First-principles data

Within r²SCAN+rVV10, fcc Pd (110) grown on cubic SrTiO3 (110), fit 2 (remark: this method failed a lab check: work of separation) is found to have a work of separation of 1.42 J/m².
Within r²SCAN+rVV10, I4/m Nb5Te4(110) on Pm-3m MgAu(100) is found to have a work of separation of 1.11 J/m², a shortest distance across of 2.72 Å and a contact potential of -0.730 eV.
Within r²SCAN+rVV10, olivine-type BeAl2O4 (100) grown on orthorhombic GeSe (100) is found to have a work of separation of 0.867 J/m², a shortest distance across of 2.17 Å and an interface dipole of 0.00917 eV.
Within r²SCAN+rVV10, tetragonal TiAl3 (101) grown on α-Zn2SiO4 (11-20) (remark: this method failed a lab check: work of separation) is found to have a work of separation of 2.23 J/m².
Within r²SCAN+rVV10, cubic ScAl3 (111) grown on cubic NbO (100), fit 2 is found to have a work of separation of 2.92 J/m², a shortest distance across of 2.41 Å and a contact potential of 0.861 eV.
I4/mcm Mo5Si3(101) on Pm-3m ScPd3(111) was studied in r²SCAN+rVV10, where its work of separation equals 3.86 J/m², its shortest distance across equals 2.41 Å and its contact potential equals -0.00542 eV.
Within r²SCAN+rVV10, cuprite Cu2O (111) grown on rhombohedral RbSmO2 (0001) is found to have a work of separation of 0.343 J/m², a shortest distance across of 2.93 Å and an interface dipole of 2.49 eV.
Cu(111) on Mo2C(110) (ζ-Fe2N structure) was studied in r²SCAN+rVV10, where its work of separation equals 3.31 J/m², its work of adhesion (at most twice the metal's surface energy) equals 3.31 J/m², its contact angle equals 38.4 degrees and its spacing equals 1.76 Å. In experiments on Cu on Mo2C, the work of adhesion is 2.5 J/m² (1373 K, liquid metal, nonreactive, contact angle).
Within r²SCAN+rVV10, cubic YSe (100) grown on TaN (10-10) [P-6m2] is found to have a work of separation of 1.93 J/m², a shortest distance across of 2.49 Å and a contact potential of -2.81 eV.
Within r²SCAN+rVV10, orthorhombic Nb3B4 (101) grown on body-centered tetragonal In (001) is found to have a work of separation of 2.47 J/m², a shortest distance across of 2.41 Å and a contact potential of -0.00866 eV.
fcc Pd (100) grown on cubic TiC (100) was studied in r²SCAN+rVV10, where its work of separation equals 3.18 J/m², its shortest distance across equals 2.14 Å and its contact potential equals 0.580 eV.
Within r²SCAN+rVV10, Fm-3m CaF2(111) on C2/c BiVO4(110) is found to have a work of separation of 0.409 J/m², a shortest distance across of 2.40 Å and an interface dipole of 0.224 eV.
I4/mmm Ba2SnO4(001) on P4/nmm CaHBr(001) was studied in r²SCAN+rVV10, where its work of separation equals 0.248 J/m², its shortest distance across equals 3.32 Å and its interface dipole equals -0.211 eV.
Within r²SCAN+rVV10, cubic YPd3 (100) grown on zircon-type HfSiO4 (110) (remark: this method failed a lab check: work of separation) is found to have a work of separation of 1.22 J/m².
I4/mmm In(110) on P63/mmc InSe(0001) was studied in r²SCAN+rVV10 (remark: this method failed a lab check: work of separation), where its work of separation equals 0.321 J/m².
cubic K2O (110) grown on tetragonal CuGaS2 (110) was studied in r²SCAN+rVV10, where its work of separation equals 1.34 J/m², its shortest distance across equals 1.79 Å and its interface dipole equals -3.39 eV.